DFT results

Compound & Symmetry & Case & Functional & Remark & Result & experiment \\
\hline
BiGeS$_{4}$Sb & R3m & - & rev-vdW-DF2 & - & DOS within ~0.2 eV of E$_{F}$ 0.415 states/eV per atom & - \\
MnTe & P63/mmc & - & PBE & - & DOS within ~0.2 eV of E$_{F}$ 1.172 states/eV per atom; Fermi-surface average of v$_{F}$ 2.392 10⁵ m/s; degree of spin polarisation around E$_{F}$ -39.90 %; maximum atom-resolved spin moment 2.044 Bohr magnetons & MnTe (NiAs type, P63/mmc): ordered moment 5 μB (for Mn) \\
Co2NiCu2 & P3m1 & - & r²SCAN & - & DOS within ~0.2 eV of E$_{F}$ 0.702 states/eV per atom; degree of spin polarisation around E$_{F}$ -60.28 %; maximum atom-resolved spin moment 1.900 Bohr magnetons & - \\
Al$_{3}$B$_{2}$N$_{3}$Sb$_{2}$ & R3m & under an applied pressure of 4 GPa & r²SCAN & doubtful & DOS within ~0.2 eV of E$_{F}$ 0.178 states/eV per atom & - \\
Li$_{2}$PbSi & P6$_{3}$/mmc & under an applied pressure of 1 GPa & PW91 & doubtful & DOS within ~0.2 eV of E$_{F}$ 0.357 states/eV per atom & - \\
AlKO$_{6}$Ru$_{2}$ & Imm2 & +1% biaxial strain in (001), no Poisson relaxation & r2SCAN+rVV10 & doubtful: the average over energy may be far from the value at the Fermi level itself, and can even change the other way & DOS within ~0.2 eV of E$_{F}$ 0.593 states/eV per atom & - \\
B20 MnSi & P213 & -1.6% uniaxial strain along [111] & PBE & - & DOS within ~0.2 eV of E$_{F}$ 0.670 states/eV per atom; degree of spin polarisation around E$_{F}$ -32.59 %; maximum atom-resolved spin moment 0.902 Bohr magnetons & unstrained MnSi (B20, P213): ordered moment 0.4 μB (for Mn, approximate, low-temperature helical phase) \\
AgZn & R$\bar{3}$m & - & WC & - & DOS within ~0.2 eV of E$_{F}$ 0.284 states/eV per atom; Fermi-surface average of v$_{F}$ 11.73 10⁵ m/s & - \\
CdCu$_{3}$O$_{4}$ & - & ultrathin sheet & WC & - & DOS within ~0.2 eV of E$_{F}$ 0.298 states/eV per atom & - \\
TiMnGa2 & Cmmm & - & LDA & - & DOS within ~0.2 eV of E$_{F}$ 0.706 states/eV per atom; degree of spin polarisation around E$_{F}$ 5.78 %; maximum atom-resolved spin moment 2.204 Bohr magnetons & - \\
thallium monoselenide (TlSe) & P6$_{3}$/mmc & -0.5% biaxial strain parallel to (0001) & r²SCAN & - & DOS within ~0.2 eV of E$_{F}$ 0.497 states/eV per atom; Fermi-surface average of v$_{F}$ 5.750 10⁵ m/s; ΔE vs. the undeformed cell 0.151 meV per atom; mean in-plane stress (negative in compression) -0.291 GPa & - \\
Ir$_{4}$ZnZr & F$\bar{4}$3m & under an applied pressure of 6 GPa & LDA & - & DOS within ~0.2 eV of E$_{F}$ 0.770 states/eV per atom & - \\
N$_{4}$Nb$_{2}$TaZr & P3m1 & +2.4% biaxial strain parallel to (0001) & LDA & - & DOS within ~0.2 eV of E$_{F}$ 0.268 states/eV per atom; ΔE vs. the undeformed cell 26.07 meV per atom; mean in-plane stress (negative in compression) 15.83 GPa & - \\
CoHfNiSi$_{2}$ & I$\bar{4}$m2 & +3.6% shear deformation between [001] and [110] & PBE & - & DOS within ~0.2 eV of E$_{F}$ 0.538 states/eV per atom; degree of spin polarisation around E$_{F}$ 9.10 %; maximum atom-resolved spin moment 0.522 Bohr magnetons & - \\
ZrSi3C2Ge2 & P3m1 & - & LDA & - & DOS within ~0.2 eV of E$_{F}$ 0.329 states/eV per atom & - \\
GePb$_{5}$Sn$_{2}$ & Pmm2 & +3% biaxial strain in (001), no Poisson relaxation & PBEsol & - & DOS within ~0.2 eV of E$_{F}$ 0.244 states/eV per atom; ΔE vs. the undeformed cell 13.95 meV per atom; mean in-plane stress (negative in compression) 1.992 GPa & - \\